Simulation summary

Ba1 Hf1 O6 Sr1 Ti1 (#47) | PBEsol (remark: doubtful: the cell and its end members may not have kept one structure) | enthalpy of mixing ΔH_mix from the P4/mmm end members BaSrTi₂O₆ and BaSrHf₂O₆: 12.37 meV atom⁻¹